Simulation summary

According to r2SCAN+U, a (01-11) slab of gallium vanadate (GaVO4) [P3121] has a surface energy of 0.8 J/m2.
At the r2SCAN+rVV10 level, a (10-13) slab of NaSnP (sodium tin phosphide) [P63mc] (remark: may be polar) shows a surface energy of 0.8 J/m2.
At the DFT-r2SCAN level, the (120) surface of Fe2CoB3 [P-1] shows a surface energy of 2.1 J/m2.
According to DFT-r2SCAN, the (001) surface of Pd3Cu19Ag2Au12 [C2/m] has a surface energy of 0.8 J/m2.
According to r2SCAN+rVV10, a (100) slab of K4Ta5W10N20 (potassium tantalum tungsten nitride) [Amm2] has a surface energy of 0.8 J/m2.
According to r2SCAN+rVV10, a (001) slab of CsLa4InTe4 (cesium lanthanum indium telluride) [P2/m] has a surface energy of 0.4 J/m2.
At the DFT-r2SCAN level, an ordered Mg0.2Zn0.8O(150) slab [Pna21] shows a surface energy of 1.2 J/m2.
According to DFT-r2SCAN, a (010) slab of Er4Mg3Si2 (erbium magnesium silicide) [Cmmm] has a surface energy of 1.1 J/m2.
According to DFT-PBEsol, a MgB2C2(001) slab [P2221] (remark: may be polar) has a surface energy of 1.6 J/m2.
According to r2SCAN+rVV10, a KHgB2CN(001) slab [Cm] has a surface energy of 0.3 J/m2.
According to DFT-r2SCAN, an ordered Mg0.5Zn0.5Pd(112) slab [I4/mmm] has a surface energy of 1.3 J/m2.
According to DFT-r2SCAN, a (010) slab of BaTa2Se4 (barium tantalum selenide) [Pbcm] (remark: may be polar) has a surface energy of 0.9 J/m2.
At the DFT-r2SCAN level, a Sn(PO4)F(110) slab [C2/c] shows a surface energy of 0.9 J/m2.
According to DFT-r2SCAN, the (21-30) surface of Zr2Fe3Ni [P63/mmc] has a surface energy of 2.3 J/m2.
According to DFT-r2SCAN, an intermetallic CoPt2Sn3(11-20) slab [P63/mmc] has a surface energy of 1.2 J/m2.
According to DFT-r2SCAN, a (110) slab of Ba3Ga2O6 (barium gallium oxide) [I4/mmm] has a surface energy of 0.7 J/m2.
At the DFT-r2SCAN level, a (01-18) slab of CaYHf2N4 (calcium yttrium hafnium nitride) [R-3m] shows a surface energy of 1.3 J/m2.
At the DFT-r2SCAN level, a (2-1-11) slab of Pt8Ge (platinum germanide) [P-31m] shows a surface energy of 1.4 J/m2.
According to DFT-PBEsol, a (010) slab of Mg2Ta2Mo3N8 (magnesium tantalum molybdenum nitride) [Cmc21] (remark: may be polar) has a surface energy of 2.6 J/m2.
According to r2SCAN+rVV10, a (013) slab of Cs2MgCl4 (cesium magnesium chloride) [Pnma] has a surface energy of 0.2 J/m2.
At the DFT-r2SCAN level, a (0001) slab of Mn2Co8Ir10B (manganese cobalt iridium boride) [R3m] shows a surface energy of 2.0 J/m2.
According to r2SCAN+rVV10, an antiperovskite La3InO(111) slab [Pm-3m] has a surface energy of 1.2 J/m2.
According to DFT-r2SCAN, a LiScHf4Zr15O39(011) slab [P1] (remark: may be polar) has a surface energy of 1.3 J/m2.
At the DFT-r2SCAN level, a (0001) slab of Sc2Zr7N10 (scandium zirconium nitride) [P63/mmc] shows a surface energy of 0.3 J/m2.